Simulation summary

Calculations on a single In adatom at an A step (with a square microfacet) of Au(111) with r²SCAN+rVV10 yield a distance to the nearest Au atom (at the step's foot) of 2.83 Å, a Bader charge (at the step's foot) of 0.65 e and a magnitude of its Hirshfeld spin moment (at the step's foot) of 0.00 μB.